Calculated properties

formula & space group & case & method & result \\
\hline
triclinic HfPtSe$_{3}$Te & P1, triclinic & - & optB88-vdW & density of states within about 0.4 eV of the Fermi level 0.255 states/eV per atom \\
rhombohedral Ca$_{2}$Pt$_{3}$Cu & R-3m, rhombohedral & neutral Ca antisite on the Pt site, 24 atoms per supercell & HSE06 & density of states within about 0.4 eV of the Fermi level 0.309 states/eV per atom \\
hexagonal NbPdGe & P-62m, hexagonal & neutral Ge antisite on the Pd site, 27 atoms per supercell & PBEsol & density of states within about 0.4 eV of the Fermi level 0.654 states/eV per atom \\
FeCo4Ni4 & I4/mmm & Pt substituting for Ni, 1 in 12 & WC & density of states within about 0.4 eV of the Fermi level 1.096 states/eV per atom; spin polarisation near the Fermi level -61.98 %; net spin moment of the cell 34.87 μB; largest spin moment on one atom 2.736 μB \\